Simulation summary

Calculations on LiMgAl₃TiSi₂O₁₂ (P2₁) with DFT (r2SCAN) yield a weighted surface energy γ̄ (Wulff shape) of 0.47 J/m^2 and an area fraction of the dominant facet family in the Wulff shape of 79 %.
Calculations on Na2La2Ti2GeO10 (I4/mmm) (face: (0 0 1)) with DFT (r2SCAN) yield a weighted surface energy γ̄ (Wulff shape) of 0.77 J/m^2, an area fraction of the dominant facet family in the Wulff shape of 55 %, a degree of flatness of the equilibrium particle shape of 2.21, a crystal elongation from the Wulff construction of 1, a Wadell sphericity of the Wulff polyhedron of 0.79 and an E_form (5 nm NP) of -2.939 eV/atom.
Calculations on HfZr₃C₄ (Pm-3m) with DFT (r2SCAN) yield a weighted surface energy γ̄ (Wulff shape) of 1.75 J/m^2, an area fraction of the dominant facet family in the Wulff shape of 100 %, a degree of flatness of the equilibrium particle shape of 1, a crystal elongation from the Wulff construction of 1, a Wadell sphericity of the Wulff polyhedron of 0.81 and an E_form (5 nm NP) of -0.810 eV/atom.
With r2SCAN+rVV10, we obtain for BaSc2Se4 (Cmcm) a weighted surface energy γ̄ (Wulff shape) of 0.61 J/m^2, an area fraction of the dominant facet family in the Wulff shape of 43 %, a degree of flatness of the equilibrium particle shape of 1.17, a crystal elongation from the Wulff construction of 1.2, a Wadell sphericity of the Wulff polyhedron of 0.89 and an E_form (5 nm NP) of -1.974 eV/atom.
With r2SCAN+rVV10, we obtain for BeZn₁₅ (P-6m2) (face: (0 0 1)) a weighted surface energy γ̄ (Wulff shape) of 0.85 J/m^2, an area fraction of the dominant facet family in the Wulff shape of 41 %, a degree of flatness of the equilibrium particle shape of 1.51, a crystal elongation from the Wulff construction of 1, a Wadell sphericity of the Wulff polyhedron of 0.87 and an E_form (5 nm NP) of 0.134 eV/atom.
Calculations on Hf₂Ge₂TeSe (P4mm) with r2SCAN+rVV10 yield a weighted surface energy γ̄ (Wulff shape) of 0.63 J/m^2, an area fraction of the dominant facet family in the Wulff shape of 68 %, a degree of flatness of the equilibrium particle shape of 4.42, a crystal elongation from the Wulff construction of 1, a Wadell sphericity of the Wulff polyhedron of 0.65 and an E_form (5 nm NP) of -0.771 eV/atom.
Calculations on RbNaCa2I6 (P-31m) with r2SCAN+rVV10 yield a weighted surface energy γ̄ (Wulff shape) of 0.21 J/m^2, an area fraction of the dominant facet family in the Wulff shape of 31 %, a degree of flatness of the equilibrium particle shape of 1.53, a crystal elongation from the Wulff construction of 1, a Wadell sphericity of the Wulff polyhedron of 0.91 and an E_form (5 nm NP) of -1.654 eV/atom.
Calculations on KBa2HfTaO7 (P4/nmm) with DFT (r2SCAN) yield a weighted surface energy γ̄ (Wulff shape) of 0.50 J/m^2, an area fraction of the dominant facet family in the Wulff shape of 65 %, a degree of flatness of the equilibrium particle shape of 3.63, a crystal elongation from the Wulff construction of 1, a Wadell sphericity of the Wulff polyhedron of 0.69 and an E_form (5 nm NP) of -3.163 eV/atom.